Computed values

With DFT (r2SCAN), we obtain for rhombohedral Ga2AlInO6 [R3, no. 146] (remark: doubtful: it includes the strain energy of another functional's geometry) an enthalpy of mixing ΔH_mix from the R-3 end members GaAlO3 and GaInO3 of 29.86 meV per atom.